When the (100) surface of Mn$_2$La$_2$O$_3$Se$_2$ in No. 139 (4.0 Å film) is calculated with GGA-PBEsol (remark: not the ground state), the avg. NN distance r$_{NN}$ is 2.289 angstrom, the separation of the film's two opposite outermost atomic planes is 4.163 angstrom and the minimum nearest-neighbour distance is 2.020 angstrom.